Calculated properties

Calculations on iodine replacing arsenic in cubic aluminum arsenide with DD-RSH-CAM yield a closest iodine–aluminum distance, charge state +2 of 2.81 angstrom, an iodine displacement from the lattice site in the +2 charge state of 0.02 angstrom, a closest iodine–aluminum distance, charge state +1 of 2.77 angstrom, an iodine displacement from the lattice site in the +1 charge state of 0.14 angstrom, a closest iodine–aluminum distance, charge state 0 of 2.77 angstrom and an iodine displacement from the lattice site in the 0 charge state of 0.13 angstrom.